With harmonic transition-state theory on optB88-vdW//rev-vdW-DF2, we obtain for *CH2CHCH2O + *O → *CH2CHCHO + *OH on Ni(111) (remark: the same calculation in rev-vdW-DF2 missed its lab check on barriers) a log10 of the forward rate constant in s⁻¹ (200 °C, per site at unit coverages) of 1.3, a log10 of the forward rate constant in s⁻¹ (300 °C, per site at unit coverages) of 3.4, a log10 of the forward rate constant in s⁻¹ (400 °C, per site at unit coverages) of 4.8 and a log10 of the backward rate constant in s⁻¹ (300 °C, per site at unit coverages) of 0.7. Calculations on interstitial P in B4C (Cm) with r2SCAN with HSE06 band edges (remark: a lower state may be missing; a charge may not be stable; a further charge may be stable) yield a lowest stable charge of -3 e. Calculations on a random O atom in non-crystalline In-Ga oxide of metal composition In:Ga = 2:1 (defect-free) with LAK with a full core hole on r2SCAN geometries (remark: such values missed their lab check; a learned potential made the glass) yield an onset of the O K-edge absorption (where the cross-section reaches 0.25 Mb, with 1 eV broadening, calibrated to ZnO's measured peak, mean over 64 sites) of 531.90 eV, an onset of the O K-edge absorption (where the cross-section reaches 0.25 Mb, with 1 eV broadening, calibrated to ZnO's measured peak, lowest of 64 sites) of 530.40 eV, an onset of the O K-edge absorption (where the cross-section reaches 0.25 Mb, with 1 eV broadening, calibrated to ZnO's measured peak, highest of 64 sites) of 532.91 eV, a scatter (1σ) of the onset of the O K-edge absorption (over 64 sites) of 0.50 eV, an onset of the O K-edge absorption (where the cross-section reaches 0.25 Mb, with 1 eV broadening, calibrated to ZnO's measured peak, mean over the 10 sites where it's bonded to 2 In and 1 Ga) of 531.76 eV and an onset of the O K-edge absorption (where the cross-section reaches 0.25 Mb, with 1 eV broadening, calibrated to ZnO's measured peak, mean over the 10 sites where it's bonded to 2 In and 2 Ga) of 532.43 eV. Calculations on the iron-lithium pair (Fe_Ga–Li_i) in GaN (charge 0, spin 2, about Cs symmetry, nucleus: Ga with 4 N at 1.91 to 1.97 Å, 3.19 Å from the atom with the most spin) with HSE06 (remark: the isotropic part lacks core polarization) yield an isotropic ⁶⁹Ga hyperfine coupling a of 9.18 MHz and an axial ⁶⁹Ga hyperfine coupling b (A∥ = a + 2b) of 0.82 MHz.